{"formula": "Bi16MoSb15Te47I", "sg": "#8", "xc": "r2SCAN+rVV10", "volumetric mass density [g/cm3]": 6.97, "ΔE vs. competing phases [meV per atom]": 23, "atomization energy per atom [eV/atom]": 2.79, "D(EF) [per eV per atom]": 0.16}
{"formula": "BC9N2", "sg": "Cm", "xc": "r2SCAN+U+rVV10", "volumetric mass density [g/cm3]": 2.24, "ΔE vs. competing phases [meV per atom]": 111, "D(EF) [per eV per atom]": 0.05}
{"formula": "CsTi2W7Si18N36", "sg": "#187", "xc": "r²SCAN", "volumetric mass density [g/cm3]": 4.91, "ΔE vs. competing phases [meV per atom]": 33, "atomization energy per atom [eV/atom]": 6.17, "D(EF) [per eV per atom]": 0.13}
{"formula": "tungsten trioxide (WO3)", "sg": "#165", "observed": "WO3 (P21/c): density = 7.16 g/cm³ (crystalline, approximate), cohesive energy = 2439.8 kJ/mol (atomisation enthalpy at 298 K)", "xc": "r²SCAN", "volumetric mass density [g/cm3]": 6.74, "ΔE vs. competing phases [meV per atom]": 6, "atomization energy per atom [eV/atom]": 6.43}
{"formula": "ScHfO3(OH)", "sg": "#14", "xc": "r²SCAN", "volumetric mass density [g/cm3]": 6.85, "atomization energy per atom [eV/atom]": 6.65}
{"formula": "AgTe", "sg": "#59", "observed": "AgTe (empressite, Pnma): density = 7.51 g/cm³ (298 K, specific gravity)", "xc": "r2SCAN+D4", "volumetric mass density [g/cm3]": 7.56, "D(EF) [per eV per atom]": 0.385}
{"formula": "Ti6Si8SbSe", "sg": "#44", "xc": "r²SCAN", "volumetric mass density [g/cm3]": 4.78, "atomization energy per atom [eV/atom]": 5.05, "D(EF) [per eV per atom]": 0.325}
{"formula": "SrLaCu4", "sg": "#191", "xc": "r²SCAN", "volumetric mass density [g/cm3]": 6.20, "atomization energy per atom [eV/atom]": 3.66, "D(EF) [per eV per atom]": 0.674}
{"formula": "Ni2Cu2Zn3Ge", "sg": "#224", "xc": "HSE", "volumetric mass density [g/cm3]": 8.56, "ΔE vs. competing phases [meV per atom]": 46}
{"formula": "Ni19FeO20", "sg": "#12", "xc": "r2SCAN+U", "volumetric mass density [g/cm3]": 6.73}
{"formula": "CrPa2O8", "sg": "#2", "xc": "r²SCAN", "volumetric mass density [g/cm3]": 6.48, "ΔE vs. competing phases [meV per atom]": 5, "atomization energy per atom [eV/atom]": 6.57}
{"formula": "Mg2NiO3", "sg": "#194", "xc": "r2SCAN+U", "volumetric mass density [g/cm3]": 4.62, "ΔE vs. competing phases [meV per atom]": 66}
{"formula": "Ge(SeO4)2", "sg": "#147", "xc": "r2SCAN+rVV10", "volumetric mass density [g/cm3]": 4.33, "ΔE vs. competing phases [meV per atom]": 96, "atomization energy per atom [eV/atom]": 3.81}
{"formula": "BaCaZn", "sg": "#63", "xc": "r²SCAN", "volumetric mass density [g/cm3]": 3.44, "atomization energy per atom [eV/atom]": 2.01, "D(EF) [per eV per atom]": 0.82}
{"formula": "Zn11Fe6Ti6O32", "sg": "R-3m", "xc": "r2SCAN+U", "volumetric mass density [g/cm3]": 5.14, "ΔE vs. competing phases [meV per atom]": 24}
{"formula": "Y5Ge4Te", "sg": "#59", "xc": "GGA-PBEsol", "volumetric mass density [g/cm3]": 6.18, "ΔE vs. competing phases [meV per atom]": 25, "D(EF) [per eV per atom]": 0.50}